Crystal  Case  Functional  Remark  Log10 of the Eyring rate per bond in s⁻¹ (80 °C, 1 mol/L of etchant)
In-O scission by HO$_2$⁻(aq) (no O-O scission in the anion, In$_2$O$_3$ modeled as the cluster In(OH)$_2$(H$_2$O)-OIn(OH)$_2$(H$_2$O))  3 further explicit waters, etchant at 1 mol/L, a path on which the metal first binds the new group  r2SCAN-D4/SMD//B3LYP-D4  this method missed its lab check; the change with temperature is unreliable; the metal has fewer neighbors than in many solids, so may react far more easily than its film; the metal may hold too few waters; ωB97M-V's barriers on metals are below measured ones; forms with a further bridge, which can be much lower, were left out  7.8